Calculated properties

1. AlCr<sub>2</sub>Fe [Immm, No. 71]: r2SCAN meta-GGA C44 96.9 GPa, C55 136 GPa, C66 136 GPa
2. LaYIrPd [F-43m]: r2SCAN meta-GGA average Bader volume per La atom 20.1 Å³, average Bader volume per Y atom 15.2 Å³, average Bader volume per Ir atom 29.2 Å³, average Bader volume per Pd atom 24.1 Å³